HSE06+D3 predicts that BeIBr in Cmc2_1 has a V/N of 27 Å^3/atom.
DFT (r2SCAN) predicts that Ca3Pb in Pm-3m has a D_calc of 4.25 g/cm^3, an E_compound − E_competing phases of 53 meV/atom, a cohesive energy Ec of 2.75 eV atom⁻¹ and a total DOS at the Fermi energy of 0.07 per eV per atom.
r2SCAN+U gives KCuFeF6 in P4/nmm a D_calc of 3.60 g/cm^3 and an E_compound − E_competing phases of 33 meV/atom.
As measured, Ca3P2 (phase not stated) has a formation enthalpy of -1.049 eV/atom (298 K). DFT (r2SCAN) predicts that calcium phosphide (Ca3P2) in I-42d (NSP calculation) has an enthalpy of formation of -1.0 eV atom⁻¹.
PBE force theorem gives Co2Rh4GaAl in R-3m (transition: Curie) a Weiss constant θ from force-theorem Jij of 735 K, a force-theorem magnon bandwidth of 154 meV and a spin-wave stiffness D from the magnetic force theorem of 673 meV Å².
PBEsol+DMFT at 600 K, paramagnetic predicts that NiFeO(PO4) in C2/c (double counting: following, kelvin: 600) has a paramagnetic DMFT band gap of 4.4 eV, a largest long-lived local moment along one axis in paramagnetic DMFT of 4.7 μB and a largest unscreened (instantaneous) local moment along one axis within DMFT of 4.77 μB.
evGW0 predicts that KLiBeF4 in P6_3 has a calculated VBM–CBM gap of 12.7 eV.
DFT (r2SCAN) gives FeRuP in Pnma an enthalpy of formation of -0.4 eV atom⁻¹.
DFT (r2SCAN) predicts that TiCu4Al in F-43m has a shear modulus μ of 63 GPa and a Young's modulus of 165 GPa.
DFT (r2SCAN) gives KLiZnO2 in C2/m a D_calc of 3.75 g/cm^3, an E_compound − E_competing phases of -31 meV/atom and a cohesive energy Ec of 3.63 eV atom⁻¹.
DFT (r2SCAN) gives MnCu2Zn in Fm-3m an enthalpy of formation of -0.1 eV atom⁻¹.
r2SCAN0 gives ordered Rb0.2Li0.8F in I4_1/amd a V/N of 11 Å^3/atom.